Computed values

According to r2SCANh, InAl2N3 [No. 36] (remark: without LO-TO splitting) has an ω_max(Γ) of 800 cm^-1.